Ti4CoAlN2 (titanium cobalt aluminum nitride) [P-6m2], +3% uniaxial strain along [0001] by WC -> volume 12.4 Å^3/atom
Janus SnSSe, +1% biaxial strain in the (0001) plane by PBE+D3(BJ) -> out-of-plane strain normal to (0001) -1.033 %
rock salt LaSb [Fm-3m], +0.5% biaxial strain in the (001) plane by revPBE+D3(BJ)-ATM -> energy relative to the unstrained structure 0.822 meV per atom, average in-plane stress (tensile positive) 0.768 GPa
Sm3CoAlS7 (samarium cobalt aluminum sulfide) [P63] by DFT (PBE) -> E_f -1.85 eV per atom
SrCaO2 [R-3m] by DFT (PBE) -> harmonic mean of the directional hole effective masses 0.868 m0, Voigt–Reuss–Hill shear modulus 64.71 GPa, Hill-averaged Young's modulus 158.4 GPa, stiffness matrix element C11 179.0 GPa, stiffness matrix element C12 53.60 GPa
Pb2BiNbO6 (lead bismuth niobium oxide) [Amm2], -3% biaxial strain in the (010) plane by mBJ -> calculated smallest valence-to-conduction band gap at the same k-point 2.772 eV
Li4TeSeO8 [Amm2], -3% biaxial strain in the (001) plane by DFT (PBEsol) (remark: doubtful) -> harmonic mean of the directional hole effective masses 2.094 m0
ZrPtS2Se2, isolated sheet, +1.5% biaxial strain in its plane by DFT-LDA (remark: doubtful) -> valence band maximum below the vacuum level 5.69 eV
SnGeSeTe [R3m] by vdW-DF-cx (remark: doubtful: the gap is so narrow that the bands may be inverted) -> harmonic mean of the directional hole effective masses 0.156 m0
HfZr2GeS8 [Pmm2] by r2SCAN meta-GGA -> calculated bandgap energy 0.42 eV
Hf2WMo3N6 (hafnium tungsten molybdenum nitride) [P3m1] by WC -> average DOS within approximately ±0.4 eV of the Fermi level 0.362 states/eV per atom
intermetallic RuIr4Co3 [P2] by PET-OMat-S (machine-learned potential) -> B0 224 GPa
Al4NPAs2 [Cm] by PBE+D2 (remark: doubtful: it includes the strain energy of another functional's geometry) -> E_f -0.54 eV per atom
Ge2SiN4 [Pm], -1% uniaxial strain along [010] by DFT-LDA (remark: doubtful) -> harmonic mean of the directional hole effective masses 7.046 m0
intermetallic WMoAl10 [P312], +2.25% shear strain between [11-20] and [1-100] by DFT (PBE) -> average DOS within approximately ±0.4 eV of the Fermi level 0.195 states/eV per atom, shear stress 1.900 GPa
intermetallic MnAg [R-3m] by PET-OMat-S (machine-learned potential) (remark: not the ground state; without LO-TO splitting) -> highest phonon wavenumber at q = 0 (without LO–TO splitting) 206 1/cm